Calculated properties

crystal; symmetry; functional; remark; alloy formation enthalpy from the Fm-3m parent compounds PbSe and SnSe [meV per atom]
PbSn3Se4; Pm-3m, #221; GGA-PBEsol; -; 5.861
PbSnSe2; P4/mmm, #123; GGA-PBEsol; doubtful: it includes the strain energy of another functional's geometry; 7.622